1. reaction RuCp2* → Ru(Cp)* + (Cp)* on Ru(10-15) precovered with 1.8 (Cp) per nm², 1.69 nm² cell: RPBE//rev-vdW-DF2 (remark: the barrier may be too high, as the path starts above the reactants' lowest state) energy of the transition state relative to the gas-phase reactant 1.76 eV
2. MoOCl<sub>4</sub>* → MoCl<sub>4</sub>* + O* on Mo(110) precovered with 7.1 CH<sub>3</sub>/nm², 1.12 nm² cell: rev-vdW-DF2 (remark: this method missed its lab check on clean surfaces' barriers; the barrier may be too high, as the path starts above the reactants' lowest state; the layer rearranges into a higher form than its reference, and a lower one may exist) energy of the transition state relative to the gas-phase reactant -2.22 eV, energy of the transition state less that on the clean surface, both relative to the gas 3.69 eV